Computed values

Task: estimate the MS2 result for In3P2As (I-4m2) (remark: doubtful: it includes the strain energy of another functional's geometry).
Answer: formation energy -0.23 eV per atom

Task: estimate the DFT-LDA result for Sr<sub>3</sub>Fe<sub>2</sub>O<sub>5</sub>Br<sub>2</sub> (I4/mmm) (+2.25% uniaxial strain along [001]).
Answer: net magnetic moment 0.63 μB per atom